{"formula": "tetragonal VRh3Ga2", "sg": "P4/mmm", "xc": "DFT (PBEsol)", "density of states within about 0.2 eV of the Fermi level [states/eV per atom]": 0.503, "shear modulus (Hill average) [GPa]": 99.00, "Young's modulus (Hill average) [GPa]": 259.6, "elastic constant C11 [GPa]": 386.4, "elastic constant C12 [GPa]": 116.9, "elastic constant C13 [GPa]": 188.6}
{"formula": "hexagonal La3FeAl3Si2", "sg": "P-62m", "case": "(10-10) facet, 12.2 Å film", "xc": "DFT (PBEsol)", "density of states within about 0.2 eV of the Fermi level [states/eV per atom]": 0.438}
{"formula": "PtAg", "sg": "R-3m", "case": "(10-11) surface, 9.6 Å film", "xc": "DFT (PBEsol)", "density of states within about 0.2 eV of the Fermi level [states/eV per atom]": 0.760}
{"formula": "cubic PtBiS", "sg": "P213", "case": "(001) facet, 12.6 Å film", "xc": "MS-B86bl", "density of states within about 0.2 eV of the Fermi level [states/eV per atom]": 0.266}
{"formula": "rhombohedral HfZrVS6", "sg": "R3", "case": "nanosheet, 1 layer", "xc": "rVV10", "density of states within about 0.2 eV of the Fermi level [states/eV per atom]": 0.554, "spin polarisation near the Fermi level [%]": 99.55, "largest spin moment on one atom [μB]": 1.029}
{"formula": "PdCu2Sn4", "sg": "R-3m", "case": "(10-11) surface, 3.7 Å film", "xc": "DFT (PBEsol)", "density of states within about 0.2 eV of the Fermi level [states/eV per atom]": 0.426}
{"formula": "tetragonal YCo2Ga2", "sg": "P4/nmm", "case": "(100) facet, 8.1 Å film", "xc": "DFT (PBEsol)", "density of states within about 0.2 eV of the Fermi level [states/eV per atom]": 0.888, "spin polarisation near the Fermi level [%]": -13.14, "largest spin moment on one atom [μB]": 0.916}
{"formula": "Ti3CrN4", "sg": "R-3m", "case": "(11-20) surface, 4.5 Å film", "xc": "DFT (PBEsol)", "density of states within about 0.2 eV of the Fermi level [states/eV per atom]": 0.602, "spin polarisation near the Fermi level [%]": 22.34, "largest spin moment on one atom [μB]": 1.633}
{"formula": "CaCu2GaGe", "sg": "Imm2", "case": "(100) surface, 12.0 Å film", "xc": "HSE06 hybrid DFT", "density of states within about 0.2 eV of the Fermi level [states/eV per atom]": 0.216}
{"formula": "tetragonal NbFeNi2", "sg": "I4/mmm", "case": "(100) facet, 9.0 Å film", "xc": "HSE06 hybrid DFT", "density of states within about 0.2 eV of the Fermi level [states/eV per atom]": 0.349, "spin polarisation near the Fermi level [%]": -33.31, "largest spin moment on one atom [μB]": 3.393}
{"formula": "tetragonal hafnium diantimonide", "sg": "I4/mcm", "case": "(101) facet, 6.8 Å film", "xc": "r2SCAN meta-GGA", "density of states within about 0.2 eV of the Fermi level [states/eV per atom]": 0.548}
{"formula": "Sc2ZnGa", "case": "thin (110)-oriented layer, about 9 Å thick, with Al for the outermost Ga", "xc": "WC", "density of states within about 0.2 eV of the Fermi level [states/eV per atom]": 0.983}
{"formula": "trigonal CoAg", "sg": "P3m1", "case": "(11-20) facet, 6.7 Å film", "xc": "HSE12", "remark": "doubtful: the cells may be in different spin or electronic states, so their differences needn't come from the stated change", "density of states within about 0.2 eV of the Fermi level [states/eV per atom]": 0.195, "spin polarisation near the Fermi level [%]": 6.45, "largest spin moment on one atom [μB]": 2.274}
{"formula": "tetragonal Ba3Mg2", "sg": "P4/mmm", "case": "(101) facet, 8.4 Å film", "xc": "r2SCAN meta-GGA", "remark": "doubtful", "density of states within about 0.2 eV of the Fermi level [states/eV per atom]": 1.189}
{"formula": "tetragonal PrCuSb2", "sg": "P4/nmm", "xc": "r2SCAN meta-GGA", "density of states within about 0.2 eV of the Fermi level [states/eV per atom]": 0.533, "spin polarisation near the Fermi level [%]": 45.58, "largest spin moment on one atom [μB]": 2.130}
{"formula": "HfCoGe", "sg": "Pnma", "case": "(001) surface, 3.6 Å film", "xc": "r2SCAN meta-GGA", "density of states within about 0.2 eV of the Fermi level [states/eV per atom]": 0.696}
{"formula": "hcp elemental tin", "sg": "P63/mmc", "case": "(10-11) facet, 10.2 Å film", "xc": "HSE06 hybrid DFT", "density of states within about 0.2 eV of the Fermi level [states/eV per atom]": 0.521}
{"formula": "tetragonal SrRh2SiGe", "sg": "P4/nmm", "case": "(110) facet, 8.5 Å film", "xc": "r2SCAN meta-GGA", "density of states within about 0.2 eV of the Fermi level [states/eV per atom]": 0.465}
{"formula": "monoclinic La8AgCu2", "sg": "C2/m", "case": "(110) facet, 5.0 Å film", "xc": "DFT (PBEsol)", "density of states within about 0.2 eV of the Fermi level [states/eV per atom]": 1.842}
{"formula": "orthorhombic ScGeTe4", "sg": "Cmc21", "case": "nanosheet, 2 layers", "xc": "rev-vdW-DF2", "density of states within about 0.2 eV of the Fermi level [states/eV per atom]": 0.418}
{"formula": "SrIr2Si2", "sg": "I4/mmm", "case": "(100) surface, 8.2 Å film", "xc": "DFT (PBEsol)", "density of states within about 0.2 eV of the Fermi level [states/eV per atom]": 0.413}
{"formula": "tetragonal Nb2Mo", "sg": "I4/mmm", "case": "(001) facet, 9.7 Å film", "xc": "DFT (PBEsol)", "density of states within about 0.2 eV of the Fermi level [states/eV per atom]": 1.219}
{"formula": "Sc6RuGa2", "sg": "P-62m", "case": "(10-10) surface, 6.6 Å film", "xc": "DFT-LDA", "density of states within about 0.2 eV of the Fermi level [states/eV per atom]": 1.522}
{"formula": "orthorhombic IrRh", "sg": "Pmmn", "case": "(001) facet, 10.8 Å film", "xc": "r2SCAN meta-GGA", "density of states within about 0.2 eV of the Fermi level [states/eV per atom]": 1.241}